| Compound | Case | Functional | Theoretical band gap [eV] |
|---|---|---|---|
| cubic double perovskite Sr2AlSbO6 | at 20 GPa | DFT (PBEsol) | 3.00 |